DFT results

A Zn atom (neighbours O at 1.86, 1.90, 2.17 and 2.21 Å; nearest metal Zn at 2.75 Å; 2.64 Å from the defect) at an O vacancy holding one H (charge 0; as H on metal; the missing O was bonded to 1 In, 2 Ga and 1 Zn; nearest metals Ga at 1.8 Å, In at 2.5 Å, Ga at 2.6 Å, Zn at 2.6 Å and Zn at 3.3 Å) in amorphous InGaZnO4 of low density (5.53 g/cm³) was studied in r2SCAN (remark: a learned potential made the glass; it may ionize in a larger cell; this form is never the stable one in HSE06), where its s contribution to the local spin moment in the PAW sphere equals 0.002 electrons, its on-site p spin magnetisation within the PAW radius equals 0.014 electrons and its local d spin magnetization in the PAW sphere equals 0.029 electrons.